Computed values

HSE06 on r²SCAN geometries run on amorphous oxide with a metal composition of In:Ga:Zn = 1:1:2, Zn atom (bonded to 3 O; to 4 O without the defect; 2.17 Å from the defect) at an O vacancy (charge 0; the missing O was bonded to 1 In, 1 Ga and 2 Zn; nearest metals In at 1.5 Å, Zn at 2.2 Å, Zn at 2.3 Å, Ga at 2.7 Å and Zn at 3.5 Å) (remark: such values missed their lab check; a learned potential made the glass) finished: ⁶⁷Zn C_Q = -19.0 MHz
DFT (r2SCAN) run on amorphous ternary oxide containing indium and zinc in a mole ratio of 1 to 3, Zn atom (bonded to 4 O; 3.07 Å from the defect) at an O vacancy holding one H (charge -1; as H on metal; the missing O was bonded to 3 In and 1 Zn; nearest metals In at 1.7 Å, Zn at 2.0 Å, Zn at 2.2 Å, Zn at 2.7 Å and Zn at 3.0 Å) (remark: such values missed their lab check; a learned potential made the glass; it may ionize in a larger cell; metals trap two of the electrons, and in HSE06 such forms are almost never as stable as charge +1) finished: ⁶⁷Zn C_Q = 12.1 MHz, asymmetry parameter of the nuclear quadrupole interaction = 0.44
HSE06 on r²SCAN geometries run on amorphous InGaZnO4 of low density (5.24 g/cm³), Zn atom (bonded to 4 O and 1 H; to 4 O without the defect; 1.84 Å from the defect) at an O vacancy holding one H (charge -1; as H on metal; the missing O was bonded to 1 In, 1 Ga and 1 Zn; nearest metals In at 1.5 Å, Ga at 1.7 Å, Zn at 1.9 Å, Zn at 3.4 Å and Zn at 3.4 Å) (remark: such values missed their lab check; a learned potential made the glass; metals trap two of the electrons, and in HSE06 such forms are almost never as stable as charge +1; the sign means little, as η is near 1) finished: ⁶⁷Zn C_Q = -26.5 MHz
HSE06 on r²SCAN geometries run on amorphous In-Ga-Zn oxide (In:Ga:Zn = 1:3:6), Zn atom (neighbours O at 1.85, 1.90 and 1.93 Å; nearest metal Ga at 3.18 Å; 2.32 Å from the defect) at an O vacancy (charge +2; the missing O was bonded to 1 In and 2 Zn; nearest metals In at 2.1 Å, Zn at 2.3 Å, Zn at 3.0 Å, Ga at 3.3 Å and Zn at 3.4 Å) (remark: such values missed their lab check; a learned potential made the glass) finished: ⁶⁷Zn C_Q = 56.6 MHz, asymmetry parameter of the nuclear quadrupole interaction = 0.19
HSE06 on r²SCAN geometries run on amorphous ternary oxide containing indium and zinc in a mole ratio of 5 to 1, Zn atom (bonded to 4 O; 2.67 Å from the defect) at an O vacancy holding one H (charge +1; as H on metal; the missing O was bonded to 1 In and 2 Zn; nearest metals In at 1.8 Å, Zn at 2.1 Å, Zn at 2.7 Å, In at 3.6 Å and In at 3.6 Å) (remark: such values missed their lab check; a learned potential made the glass) finished: ⁶⁷Zn C_Q = -26.3 MHz
DFT (r2SCAN) run on amorphous oxide with a metal composition of In:Ga:Zn = 1:1:4, Zn atom (bonded to 4 O; 3.60 Å from the defect) at an O vacancy (charge 0; the missing O was bonded to 2 Ga and 1 Zn; nearest metals Ga at 1.4 Å, Ga at 1.6 Å, Zn at 1.7 Å, Ga at 3.1 Å and Ga at 3.5 Å) (remark: such values missed their lab check; a learned potential made the glass) finished: ⁶⁷Zn C_Q = -13.7 MHz, asymmetry parameter of the nuclear quadrupole interaction = 0.30